C at the Σ27 (115)[1-10] symmetric tilt grain boundary in fcc Cu, one solute atom per 1.00 nm² | DFT-PBEsol (remark: only its sign in r2SCAN was checked against measurements; the fracture surfaces are metastable) | Rice-Wang embrittlement energy per solute atom, signed negative for embrittlers and positive for cohesion enhancers, solute at its lowest-energy site on either fracture surface: -0.47 eV
phosphorus at the (11-22)[1-100] symmetric tilt grain boundary in hcp ruthenium, area per solute atom of 0.95 nm² | DFT-r2SCAN (remark: only its sign was checked against measurements; the host has moments that may be an artifact) | Rice-Wang change in cleavage work per impurity atom (negative when embrittling), impurity left in place on cleavage: -2.24 eV | change in the Griffith work of interfacial separation due to the solute (solute left at the site where cleavage finds it): -0.38 J/m2
N at the symmetric Σ7 [-111] tilt grain boundary on the (321) plane in bcc Mo, area per solute atom of 0.93 nm² | DFT-PBEsol (remark: only its sign in r2SCAN was checked against measurements) | Rice-Wang embrittlement energy per solute atom, signed negative for embrittlers and positive for cohesion enhancers, solute at its lowest-energy site on either fracture surface: -0.48 eV